First-principles data

The reaction [CH3O3S]* + Ru(EtCp)2 → EtCp* + [CH3O3S]Ru(EtCp) (Ru(EtCp)2 = bis(ethylcyclopentadienyl)ruthenium) at a full inhibitor layer of methanesulfonic acid (bound by MeSO3H + OH* → CH3SO3* + H2O; 0.7 per nm²) on methyl-terminated amorphous SiO2 with residual OH (2.8 Si-CH3 and 1.4 OH per nm²), a model of SiOCH (1.45 nm² cell, gas at 10 Pa) was studied in transition-state theory on optB88-vdW//r2SCAN+rVV10 (remark: not checked against measurements; a higher saddle may lie on the way; from a constrained structure, not a true saddle; one patch of a glass that a learned potential made; the slab may have a lower form; with estimated vibrations), where its common logarithm of the forward reaction rate coefficient (per second, from the adsorbed state) at 250 °C equals -23.7. The reaction N-[C6H12BO2]* + MoO2Cl2 → N-MoOCl2(O[C6H12BO2])* at a full inhibitor layer of pinacolborane (bound by HBpin + H* → BC6H12O2* + H2; 1.7 per nm²) on amorphous Si3N4 with 4.3 NH2 and 4.3 NH per nm² (1.16 nm² cell, gas at 10 Pa) was studied in transition-state theory on HSE06-D3(BJ)//r2SCAN+rVV10 (remark: not checked against measurements; its edge-sharing tetrahedra may be unusually reactive; one patch of a glass that a learned potential made; the slab has a lower form; with estimated vibrations), where its common logarithm of the forward reaction rate coefficient (per second, from the adsorbed state) at 400 °C equals 0.2. Within transition-state theory on optB88-vdW//r2SCAN+rVV10, the reaction O-H* + Mo(PhEt)2 → O-Mo(PhEt)(PhEt·H)* (Mo(PhEt)2 = bis(ethylbenzene)molybdenum) at a full inhibitor layer of butylphosphonic acid (bound by BuPO3H2 + OH* → PC4H10O3* + H2O; 5.4 per nm²) on non-crystalline Al2O3 with 7.2 surface OH groups per square nanometer (1.11 nm² cell, gas at 10 Pa) (remark: not checked against measurements; a surface atom is drawn up, over an unknown barrier; crowded by its periodic images; from a constrained structure, not a true saddle; one patch of a glass that a learned potential made; the reference layer relaxed to a lower form; the slab has a lower form; with estimated vibrations) is found to have a common logarithm of the forward reaction rate coefficient (per second, from the adsorbed state) at 250 °C of -149.0. Within transition-state theory on HSE06-D3(BJ)//r2SCAN+rVV10, the reaction [CH3S]* + Hf(NMe2)4 → NMe2* + [CH3S]Hf(NMe2)3 (Hf(NMe2)4 = tetrakis(dimethylamido)hafnium) at a full inhibitor layer of methanethiol (bound by MeSH + OH* → CH3S* + H2O; 3.3 per nm²), less one molecule per cell, on non-crystalline HfO2 with 6.7 surface OH groups per square nanometer (1.19 nm² cell, gas at 10 Pa) (remark: not checked against measurements; from a constrained structure, not a true saddle; one patch of a glass that a learned potential made; the products lie above the transition state; with estimated vibrations) is found to have a common logarithm of the forward reaction rate coefficient (per second, from the adsorbed state) at 250 °C of 5.5.